Simulation summary

At the HSE06 with spin-orbit coupling level, MgZn2Te3 (Cc) shows a Rashba character of the spin texture around the conduction band minimum in HSE06 of 0.00 %, a ΔE_valley (VBM, HSE06) of 0.000 meV and a difference between the minimum direct gap and the fundamental gap (HSE06+SOC) of 0.00 eV.